Computed values

compound  case  functional  remark  result
In-Ga-Zn oxide (amorphous, 10:1:1 metal atomic ratio)  In atom (bonded to 5 O at 2.06 to 2.25 Å), quenched structure 6, no defects  r²SCAN  such values missed their lab check, which had only other elements; a learned potential made the glass  C_Q(¹¹⁵In) -222 MHz; asymmetry parameter of the nuclear quadrupole interaction 0.75
amorphous In-Zn oxide (In:Zn = 2:1)  In atom (bonded to 5 O; 3.93 Å from the defect) at an O vacancy (charge +2; the missing O was bonded to 3 In and 1 Zn; nearest metals Zn at 2.0 Å, In at 2.4 Å, In at 2.5 Å, In at 2.6 Å and In at 3.3 Å)  LAK on r2SCAN geometries  such values missed their lab check, which had only other elements; a learned potential made the glass  C_Q(¹¹⁵In) 212 MHz
amorphous In-Zn oxide (In:Zn = 5:1)  In atom (bonded to 5 O at 2.08 to 2.19 Å), defect-free, quenched sample 5  r²SCAN  such values missed their lab check, which had only other elements; a learned potential made the glass  C_Q(¹¹⁵In) 174 MHz; asymmetry parameter of the nuclear quadrupole interaction 0.72
amorphous In-Ga mixed oxide with a molar In-to-Ga ratio of 1:2  In atom (bonded to 6 O; to 5 O without the defect; 3.98 Å from the defect) at an O vacancy (charge +2; the missing O was bonded to 1 In and 2 Ga; nearest metals In at 2.1 Å, Ga at 2.2 Å, Ga at 2.4 Å, Ga at 3.0 Å and Ga at 3.7 Å)  HSE06 on r2SCAN geometries  such values missed their lab check, which had only other elements; a learned potential made the glass; includes a lasting rearrangement of the glass  C_Q(¹¹⁵In) -212 MHz
In-Ga-Zn oxide (amorphous, 3:2:1 metal atomic ratio)  In atom (bonded to 5 O and 1 H; to 5 O without the defect; 1.85 Å from the defect) at an O vacancy holding two H (charge 0; as two H on metals; the missing O was bonded to 2 In, 1 Ga and 1 Zn; nearest metals Zn at 1.7 Å, Ga at 2.0 Å, In at 2.8 Å, In at 2.8 Å and In at 3.2 Å)  HSE06 on r2SCAN geometries  such values missed their lab check, which had only other elements; a learned potential made the glass; includes a lasting rearrangement of the glass  C_Q(¹¹⁵In) -222 MHz
amorphous In-Ga-Zn oxide (In:Ga:Zn = 4:1:1)  In atom (bonded to 5 O at 2.05 to 2.19 Å) (the lower in coupling of 2 such), defect-free, quenched sample 5  HSE06 on r2SCAN geometries  such values missed their lab check, which had only other elements; a learned potential made the glass; the sign means little, as η is near 1  C_Q(¹¹⁵In) -182 MHz
In-Ga-Zn oxide (amorphous, 5:1:3 metal atomic ratio)  In atom (bonded to 6 O at 2.10 to 2.47 Å), quenched structure 6, no defects  HSE06 on r2SCAN geometries  such values missed their lab check, which had only other elements; a learned potential made the glass  C_Q(¹¹⁵In) 226 MHz
In-Ga-Zn oxide (amorphous, 3:1:2 metal atomic ratio)  In atom (bonded to 5 O; to 6 O without the defect; 2.28 Å from the defect) at an O vacancy with one H 2.3 Å away (charge -1; as H on metal; the missing O was bonded to 3 In and 1 Ga; the metals nearest to the vacant site are Ga at 1.8 Å, In at 2.1 Å, In at 2.3 Å, In at 2.7 Å and Zn at 3.0 Å)  r²SCAN  such values missed their lab check, which had only other elements; a learned potential made the glass; the structure isn't a minimum in HSE06; it may ionize in a larger cell; metals trap two of the electrons, and in HSE06 such forms are almost never as stable as charge +1; the sign means little, as η is near 1  C_Q(¹¹⁵In) -113 MHz; asymmetry parameter of the nuclear quadrupole interaction 0.95
amorphous In-Zn mixed oxide with a molar In-to-Zn ratio of 1:3  In atom (bonded to 5 O at 2.09 to 2.24 Å), quenched structure 7, no defects  r²SCAN  such values missed their lab check, which had only other elements; a learned potential made the glass  C_Q(¹¹⁵In) 351 MHz; asymmetry parameter of the nuclear quadrupole interaction 0.24
amorphous In-Zn mixed oxide with a molar In-to-Zn ratio of 1:5  In atom (bonded to 5 O; 3.02 Å from the defect) at an O vacancy holding one H (charge +1; as H on metal; the missing O was bonded to 4 Zn; nearest metals Zn at 1.9 Å, Zn at 2.0 Å, Zn at 2.0 Å, Zn at 2.6 Å and In at 3.0 Å)  HSE06 on r2SCAN geometries  such values missed their lab check, which had only other elements; a learned potential made the glass  C_Q(¹¹⁵In) -290 MHz
amorphous In2O3  In atom (with a share of the trapped electrons; neighbours O at 2.09, 2.21, 2.30 and 2.38 Å; nearest metal In at 3.06 Å; 1.84 Å from the defect) at an O vacancy with one H 2.8 Å away (charge -1; as H on metal; the missing O was bonded to 4 In; the metals nearest to the vacant site are In at 1.8 Å, In at 2.1 Å, In at 2.1 Å, In at 2.6 Å and In at 3.7 Å)  r²SCAN  such values missed their lab check, which had only other elements; a learned potential made the glass; it may ionize in a larger cell; metals trap two of the electrons, and in HSE06 such forms are almost never as stable as charge +1  C_Q(¹¹⁵In) -237 MHz; asymmetry parameter of the nuclear quadrupole interaction 0.60
In-Ga-Zn oxide (amorphous, 2:1:1 metal atomic ratio)  In atom (bonded to 5 O; 2.85 Å from the defect) at interstitial H (charge +1; as a hydroxyl; nearest metals Ga at 2.3 Å, In at 2.6 Å, In at 2.8 Å, Ga at 3.1 Å and In at 3.2 Å)  r²SCAN  such values missed their lab check, which had only other elements; a learned potential made the glass; includes a lasting rearrangement of the glass  C_Q(¹¹⁵In) 291 MHz; asymmetry parameter of the nuclear quadrupole interaction 0.85
amorphous In-Ga mixed oxide with a molar In-to-Ga ratio of 2:1  In atom (bonded to 6 O; to 5 O without the defect; 2.65 Å from the defect) at interstitial H (charge +1; as a hydroxyl; nearest metals In at 2.5 Å, In at 2.6 Å, In at 2.8 Å, Ga at 2.9 Å and In at 3.0 Å)  r²SCAN  such values missed their lab check, which had only other elements; a learned potential made the glass; includes a lasting rearrangement of the glass  C_Q(¹¹⁵In) -211 MHz; asymmetry parameter of the nuclear quadrupole interaction 0.84
amorphous InGaZnO4 (cooled at 270 K/ps)  In atom (bonded to 5 O; 3.35 Å from the defect) (the higher in coupling of 2 such) at an O vacancy with one H 4.6 Å away (charge +1; as H on metal; the missing O was bonded to 1 In and 3 Zn; the metals nearest to the vacant site are Zn at 1.9 Å, Zn at 2.3 Å, In at 2.6 Å, Zn at 2.9 Å and Ga at 3.2 Å)  LAK on r2SCAN geometries  such values missed their lab check, which had only other elements; a learned potential made the glass; includes a lasting rearrangement of the glass  C_Q(¹¹⁵In) 291 MHz
In-Ga-Zn oxide (amorphous, 2:1:2 metal atomic ratio)  In atom (bonded to 6 O; 3.72 Å from the defect) at an O vacancy holding one H (charge -1; as H on metal; the missing O was bonded to 2 In and 1 Ga; nearest metals Ga at 1.6 Å, In at 1.6 Å, In at 2.8 Å, Ga at 3.2 Å and Zn at 3.5 Å)  HSE06 on r2SCAN geometries  such values missed their lab check, which had only other elements; a learned potential made the glass; it may ionize in a larger cell; metals trap two of the electrons, and in HSE06 such forms are almost never as stable as charge +1  C_Q(¹¹⁵In) 188 MHz
In-Ga-Zn oxide (amorphous, 1:1:4 metal atomic ratio)  In atom (bonded to 6 O; 3.89 Å from the defect) at an O vacancy holding two H (charge 0; as two H on metals; the missing O was bonded to 2 In and 2 Zn; nearest metals In at 2.0 Å, Zn at 2.1 Å, Zn at 2.2 Å, In at 2.9 Å and Ga at 3.1 Å)  LAK on r2SCAN geometries  such values missed their lab check, which had only other elements; a learned potential made the glass  C_Q(¹¹⁵In) 168 MHz
amorphous In-Ga mixed oxide with a molar In-to-Ga ratio of 1:1  In atom (bonded to 6 O; 3.90 Å from the defect) at interstitial H (charge -1; as H on metal; nearest metals In at 1.7 Å, Ga at 2.7 Å, In at 2.8 Å, Ga at 2.8 Å and Ga at 3.4 Å)  LAK on r2SCAN geometries  such values missed their lab check, which had only other elements; a learned potential made the glass; usually not the lowest form at this charge  C_Q(¹¹⁵In) 131 MHz
In-Ga-Zn oxide (amorphous, 1:2:1 metal atomic ratio)  In atom (bonded to 6 O; 3.78 Å from the defect) at interstitial H (charge -1; as H on metal; nearest metals Zn at 1.7 Å, Ga at 1.9 Å, Zn at 2.4 Å, Ga at 2.5 Å and In at 3.4 Å)  LAK on r2SCAN geometries  such values missed their lab check, which had only other elements; a learned potential made the glass; usually not the lowest form at this charge; the sign means little, as η is near 1  C_Q(¹¹⁵In) 190 MHz
amorphous In-Ga-Zn oxide (In:Ga:Zn = 3:1:1)  In atom (bonded to 5 O; 2.57 Å from the defect) at interstitial H (charge -1; as a hydroxyl; nearest metals Ga at 2.5 Å, In at 2.6 Å, In at 2.7 Å, Zn at 2.8 Å and In at 2.8 Å)  LAK on r2SCAN geometries  such values missed their lab check, which had only other elements; a learned potential made the glass; it may ionize in a larger cell; metals trap two of the electrons, and in HSE06 such forms are almost never as stable as charge +1  C_Q(¹¹⁵In) 265 MHz
amorphous In-Ga mixed oxide with a molar In-to-Ga ratio of 3:1  In atom (bonded to 5 O; 3.40 Å from the defect) at an O vacancy holding two H (charge +2; as one H on metal and a hydroxyl; the missing O was bonded to 3 In and 1 Ga; nearest metals In at 2.1 Å, Ga at 2.2 Å, In at 2.2 Å, In at 2.5 Å and In at 3.4 Å)  LAK on r2SCAN geometries  such values missed their lab check, which had only other elements; a learned potential made the glass  C_Q(¹¹⁵In) 282 MHz
amorphous In-Zn mixed oxide with a molar In-to-Zn ratio of 1:1  In atom (bonded to 6 O at 2.07 to 2.31 Å), quenched structure 6, no defects  HSE06 on r2SCAN geometries  such values missed their lab check, which had only other elements; a learned potential made the glass  C_Q(¹¹⁵In) -226 MHz
In-Ga-Zn oxide (amorphous, 1:1:2 metal atomic ratio)  In atom (bonded to 6 O at 2.07 to 2.27 Å), quenched structure 8, no defects  HSE06 on r2SCAN geometries  such values missed their lab check, which had only other elements; a learned potential made the glass  C_Q(¹¹⁵In) -165 MHz
amorphous In-Ga-Zn oxide (In:Ga:Zn = 2:3:1)  In atom (bonded to 5 O; 2.84 Å from the defect) at an O vacancy (charge 0; the missing O was bonded to 2 In, 1 Ga and 1 Zn; nearest metals In at 1.9 Å, Ga at 2.2 Å, Zn at 2.4 Å, In at 2.8 Å and Ga at 3.5 Å)  HSE06 on r2SCAN geometries  such values missed their lab check, which had only other elements; a learned potential made the glass  C_Q(¹¹⁵In) 199 MHz
In-Ga-Zn oxide (amorphous, 5:1:6 metal atomic ratio)  In atom (with a share of the trapped electrons; neighbours O at 2.14, 2.27, 2.34 and 2.42 Å; nearest metal Zn at 2.84 Å; 1.57 Å from the defect) at an O vacancy with one H 2.5 Å away (charge -1; as H on metal; the missing O was bonded to 2 In and 2 Zn; the metals nearest to the vacant site are In at 1.6 Å, In at 1.9 Å, In at 2.5 Å, Zn at 2.5 Å and Zn at 2.8 Å)  HSE06 on r2SCAN geometries  such values missed their lab check, which had only other elements; a learned potential made the glass; it may ionize in a larger cell; metals trap two of the electrons, and in HSE06 such forms are almost never as stable as charge +1; includes a lasting rearrangement of the glass  C_Q(¹¹⁵In) -231 MHz; asymmetry parameter of the nuclear quadrupole interaction 0.72